We ran the study of a defect in HSE06 (with r2SCAN's lattice and size correction) on Co<sub>Mg</sub> in magnesium nitride (No. 206) and found that its defect's donor level by HSE06, below the conduction-band bottom is 1.79 eV and its defect's deepest level by HSE06, from the nearer band edge is 0.95 eV.

When MoCr<sub>7</sub>(10-11) (No. 166) is calculated with DFT (r2SCAN), the work function is 3.67 eV.